Simulation summary

Compound & System & Functional & Effective coordination number of Ge & Mean bond length of Ge [Å] & Effective coordination number of Zr & Mean bond length of Zr [Å] & Effective coordination number of Sn & Mean bond length of Sn [Å] \\
\hline
polar Pca2₁ ZrO$_2$ with cation-site fractions of 3.12% Ge and 3.12% Sn & zero external stress, random alloy modelled by one Zr$_{30}$GeSnO$_{64}$ SQS & r2SCAN+rVV10 & 5.5 & 1.922 & 6.6 & 2.141 & 6.2 & 2.099 \\